According to r2SCAN+rVV10, the (110) surface of Rb3CrH6 (space group Fm-3m, No. 225) (12.3 Å thick layer) has an ionisation energy of 3.7 eV.

According to HSE06 hybrid DFT, the (110) surface of ordered Mg0.5Hg0.5S (space group Pmc21, No. 26) (10.6 Å thick layer) has an E_surf of 0.4 J m-2.

At the GGA-PBEsol level, the (11-20) surface of LaYGeSe (space group R3m, No. 160) (8.4 Å thick layer) shows a density of states within about 0.2 eV of the Fermi energy of 0.576 states/eV per atom.

According to BEEF-vdW, the (001) surface of LaAuZn2 (space group Cmcm) (6.8 Å film) has a work function of 4.0 eV.

According to LDA+U, USOCl2 (space group R3m, No. 160) (remark: doubtful) has a harmonic mean of the directional hole effective masses of 5.237 m0.

At the PET-OMat-S (machine-learned potential) level, Ti4IrRh (space group P4/mmm, No. 123) shows a volume per atom of 15 A^3/atom.

At the HSE06 hybrid DFT level, the (110) surface of Ca3IrSn3 (space group C2/m, No. 12) (8.4 Å thick layer) shows a computed band gap of 0.0 eV.

According to r2SCAN meta-GGA, Fe_V (8-fold site) in hexagonal pentavanadium trisilicide (1/20 substitution) has a density of states within about 0.4 eV of the Fermi energy of 0.730 states/eV per atom, a near-EF spin polarization of 12.79 %, a M_tot per cell of 10.33 μ_B and a largest local magnetic moment (spin contribution) of 1.946 μ_B.

At the r2SCAN meta-GGA level, V_Nb^{0} (site 4 of 4) in TiNb15 (space group Pm-3m, No. 221) (32-atom host supercell) shows a density of states within about 0.4 eV of the Fermi energy of 1.265 states/eV per atom.

At the LAK level, Br_Mg in magnesium dioxide (space group Pa-3, No. 205) (1/8 substitution) (remark: doubtful: it includes the strain energy of another functional's geometry) shows a substitution energy E_sub of 10.3 eV.

According to r2SCAN+D4, La8P4S3 (space group C2/m, No. 12) has a volume per atom of 28 A^3/atom.

At the r2SCAN+SOC level, V3W3Mo (space group P-1, No. 2) shows a density of states within about 0.4 eV of the Fermi energy of 0.712 states/eV per atom.

At the GGA-PBEsol level, the (100) surface of PuCu2Si2 (space group I4/mmm) (7.9 Å film) (remark: not the ground state) shows an average nearest-neighbor distance of 2.464 angstrom, a film thickness (nucleus to nucleus) of 6.091 angstrom and a shortest nearest-neighbor distance of 2.317 angstrom.

At the GGA-PBEsol level, the (110) surface of TaCo4Al5 (space group P4/mmm, No. 123) (8.0 Å thick layer) shows a computed band gap of 0.0 eV.

According to HSE06 hybrid DFT, Cl_F in PdPbF6 (space group R-3, No. 148) (1/24 substitution) has a substitution energy E_sub of 1.6 eV.

According to GGA-PBEsol, Ti2TaGe2 (space group P4/mbm) has an enthalpy of formation of -0.7 eV per atom.

According to GGA-PBEsol, K2NaNbO4 (space group I-4) has an enthalpy of formation of -2.2 eV per atom.

At the GGA-PBEsol level, the (11-20) surface of ordered LiBa0.5Sr0.5Sb (space group P-3m1, No. 164) (7.2 Å thick layer) shows an ionisation energy of 3.5 eV.

According to HSE06 hybrid DFT, a neutral Cd vacancy (site 5 of 5) in Cd5ZnSe4Te2 (space group Cm) (36-atom cell) has a computed width of the largest electronic gap close to EF of 1.427 eV and a computed energy gap between occupied and unoccupied states of 0.000 eV.

According to HISS, the (010) surface of NbWMo2 (space group Immm, No. 71) (9.0 Å thick layer) has a density of states within about 0.2 eV of the Fermi energy of 0.559 states/eV per atom.

At the MGGAC level, the (110) surface of KBaSb (space group F-43m) (8.6 Å film) shows an ionisation energy of 3.2 eV.

According to HSE06 hybrid DFT, the (111) surface of Sc2Rh6B (space group Fm-3m, No. 225) (4.6 Å thick layer) has a computed band gap of 0.0 eV.

At the AK13 level, Li_i^{0} in ordered In0.375Ga0.625P (space group Amm2, No. 38) (32-atom host supercell) shows a computed width of the largest electronic gap close to EF of 2.092 eV and a computed energy gap between occupied and unoccupied states of 0.000 eV.

According to optB88-vdW, Ag2SnTe3 (space group Fdd2, No. 43) (remark: doubtful: it includes the strain energy of another functional's geometry) has an enthalpy of formation of -0.1 eV per atom.